First-principles data

Crystal  Symmetry  System  Functional  Remark  Result
MoS4Ta  -  Sb-on-Mo substitution (Sb(Mo)) in a sheet, Sb doping level: 25%  DFT-PBE  -  DOS within ~0.4 eV of EF 0.314 states/eV per atom
CSn  P63mc, no. 186  neutral vacancy on the Sn sublattice (V(Sn)) (site 1 of 3), in the tin-rich limit, using a cell of 36 atoms  DFT-PBE  -  formation enthalpy 5.99 eV
Ge8Si7Sn  I-4m2, no. 119  neutral Ge-on-Si antisite defect (Ge(Si)) (site 1 of 2), 32-atom cell, chemical potentials of the pure elements  DFT-PBE  doubtful: it includes the strain energy of another functional's geometry  formation enthalpy 0.01 eV
LiNaNb2O6  R3, no. 146  neutral H interstitial (H(i)), 40-atom cell, chemical potentials of the pure elements  DFT-PBE  -  formation enthalpy 1.28 eV
zincblende BrCu (110) surface  -  6.1-Å-thick slab  DFT-r2SCAN  -  surface energy per unit area 0.03 J/m2
MgS5Zn4  -  (11-20)-oriented slab, thickness ≈ 8 Å, indices referred to the ordered cell, Se substituted for the outermost S  DFT-PBE  -  calculated bandgap energy 2.44 eV
B4N3P  Cm, no. 8  Si-on-N substitution (Si(N)) (site 2 of 3), on 1 of 12 sublattice sites  MACE-MPA-0 (machine-learned potential)  -  substitution energy E_sub 4.28 eV
BiSbSeTe2  Cm  -  PW91  -  calculated bandgap energy 0.41 eV